InGaZnO4 quenched into the amorphous state at 3 K ps⁻¹, In atom (neighbours O at 2.10, 2.12, 2.14, 2.16, 2.20 and 2.49 Å; nearest metal Ga at 3.34 Å; 2.63 Å from the defect) at interstitial H (charge +1; as a hydroxyl; nearest metals Zn at 2.4 Å, Zn at 2.5 Å, In at 2.6 Å, In at 2.8 Å and Ga at 3.3 Å)
functional: HSE06 on r2SCAN geometries
remark: such values missed their lab check, which had only other elements; a learned potential made the glass
¹¹⁵In C_Q: 272 MHz
electric-field-gradient (EFG) asymmetry η: 0.41